First-principles data

Calculations on ordered PbS$_{0.5}$Te$_{0.5}$ (#129) (at 3 GPa) with CHGNet 0.3.0 (machine-learned potential) yield a volume of 29.4 Å³ per atom.
Calculations on Mg1 Pb1 Se2 (#160) with GGA-PBEsol yield an electron effective mass of 0.46 electron masses.
With WC, we obtain for Bi1 O3 Ti1 (#221) (at 6 GPa) a calculated band gap of 0.00 eV.
Calculations on Cd1 I1 Sb1 Sn1 (#59) (at 1.5 GPa) with PBE+D3(BJ) yield a lattice constant a of 4.187 Å, a lattice constant b of 4.247 Å, a lattice constant c of 12.95 Å, a density of 6.920 g/cm³, a mean distance to the nearest neighbour of 3.040 Å and a shortest distance from Sn to its first shell of neighbours of 3.074 Å.